With r2SCAN+D3(BJ), we obtain for trigonal PtHfS2Se2 (P3m1) (ε_[1-100] = -1%, uniaxial) (remark: doubtful: the result may have an error that comes from the set-up or the analysis) an average electron effective mass of 0.56 m_0.

Calculations on tetragonal Au2Ti (I4/mmm) ((001)-plane biaxial strain: +1.6%, cell clamped out of plane) with r2SCAN (remark: without LO-TO splitting) yield a highest optical phonon frequency at Γ of 209 cm^-1.

With PBEsol, we obtain for rhombohedral Mn2PBr (R-3m) (remark: not the ground state) a mean density of states in a window of roughly ±0.2 eV centred on E_F of 0.637 states/eV per atom, an average Fermi velocity of 2.567 10⁵ m/s, a degree of spin polarisation around E_F of -22.97 % and a largest on-site spin moment of 2.562 μB.

Calculations on a 2D sheet of VSSe (in the unit cell of MoSSe) with HSEsol yield a largest on-site spin moment of 1.152 μB.

With PBEsol, we obtain for Co2Ag2In3Al3 (Pm) an atomic volume of 17.3 Å³/atom.

Calculations on TiMoN2 (P-6m2) with LDA yield a mean density of states in a window of roughly ±0.2 eV centred on E_F of 0.572 states/eV per atom and an average Fermi velocity of 2.772 10⁵ m/s.

Calculations on rhombohedral Ni3TeP3Cl3 (R3) (ε_[0001] = +1.6%, uniaxial) with PBE+D3(BJ) yield a lattice parameter a of 5.797 Å, a c-axis lattice parameter of 20.41 Å, a mass density of 4.218 g/cm³, a mean NN distance of 2.256 Å, a shortest bond length from Ni to its first coordination sphere of 2.123 Å and a largest Ni–ligand distance in the first coordination shell of 2.411 Å.

Calculations on RbNiCl3 (P63/mmc) with r2SCAN yield a magnetic moment per atom of 0.40 Bohr magnetons per atom.